Calculated properties

Within DFT (PBEsol), the point defect v_Zr[0] (site 3 of 4) in In2Zr9Sc [P4/mmm, no. 123] (24-atom simulation cell) is found to have a mean density of states in a window of roughly ±0.4 eV centred on EF of 1.107 states/eV per atom.
Within r2SCAN meta-GGA, Al4PbBaO8 [Pm, no. 6] is found to have an average volume per atom of 14.6 Å³ per atom.
Within r2SCAN meta-GGA, the point defect Bi_Pb in PbB2ZrO6 [R-3, no. 148] (1 in every 7 substituted) is found to have a computed width of the largest electronic gap close to EF of 3.401 eV and a computed energy separation between the highest filled and lowest empty states of 0.000 eV.
Within AM05, a NiTiGe2(101) slab [P4/nmm, no. 129] (10.1 Å slab) is found to have an electron work function of 4.51 eV.
Ga2Fe3 [R-3m, no. 166] was studied in r2SCAN meta-GGA, where its average volume per atom equals 13.7 Å³ per atom.
Within DFT (PBEsol), Al3CuNb2 [P63/mmc, no. 194] is found to have a mean density of states in a window of roughly ±0.4 eV centred on EF of 0.368 states/eV per atom, a Voigt–Reuss–Hill shear modulus of 113.8 GPa, a Young's modulus E in the Hill approximation of 276.1 GPa, an elastic stiffness c11 of 312.0 GPa, an elastic stiffness c12 of 70.02 GPa and an elastic stiffness c13 of 90.49 GPa.
In8AlGaP6Sb4 [C2] was studied in r2SCAN meta-GGA, where its formation energy equals -0.29 eV atom⁻¹.
Within r2SCAN meta-GGA, a neutral V-on-Ti antisite (6-fold site) in Ti3VC2 [P63/mmc] (48-atom cell) is found to have an average nearest-neighbor outward relaxation at the defect site of -0.040 Å.